Computed values

1. W₆Mo (No. 12), at 3 GPa: EAM (force field) V/N 15.7 Å^3/atom
2. NbW4Mo2 (Cm), +1.5% biaxial strain in the (001) plane: PBEsol V/N 16.1 Å^3/atom
3. ordered Ba₀.₂₅Sr₀.₅Ca₀.₂₅Zr₀.₅Ti₀.₅O₃ (No. 160): PBEsol calculated band gap 2.56 eV
4. TiFe₂NiO₆ (No. 146): rigid-ion Morse (force field) VRH shear modulus G 105.9 GPa, Young's modulus (Voigt–Reuss–Hill average) 272.3 GPa, C11 365.9 GPa, C12 149.8 GPa, C13 133.8 GPa, C33 339.4 GPa